{"formula": "Cu2FeAlO4", "sg": "P-3m1", "xc": "r2SCAN+U", "remark": "with a gain too small to trust", "spin rotation per unit length along the spiral propagation direction [° per nm]": 284, "spin-spiral wavelength λ [Å]": 13, "canting angle from collinear alignment of the spin spiral's closest spins that rotate relative to each other [deg]": 83}
{"formula": "Fe₂Ru₃Ga", "sg": "P4/mmm, No. 123", "xc": "DFT (r2SCAN)", "spin rotation per unit length along the spiral propagation direction [° per nm]": 317, "spin-spiral wavelength λ [Å]": 11, "canting angle from collinear alignment of the spin spiral's closest spins that rotate relative to each other [deg]": 67}